r²SCAN+rVV10 run on C12H12N4O3 (P-1) finished: mean electron mass = 2.20 electron masses
DFT-r2SCAN run on TlCu(BF4)2 (R-3) finished: mean electron mass = 0.73 electron masses